First-principles data

the reaction Ti(CH3CH(CH2)CH3)I3* → Ti(CH3C(CH2)CH3)I3* + H* on Al-terminated Al3Ti(110)
functional: RPBE//rev-vdW-DF2
remark: further bonds break past the saddle
activation barrier from the adsorbed reactant: 1.39 eV

dissociation of adsorbed CH2CHCCH into adsorbed CHCHCCH and H on Ru(10-11)
functional: optB88-vdW//rev-vdW-DF2
remark: the same calculation in rev-vdW-DF2 missed its lab check
activation barrier from the adsorbed reactant: 0.33 eV
energy of the transition state relative to the gas-phase reactant: -3.63 eV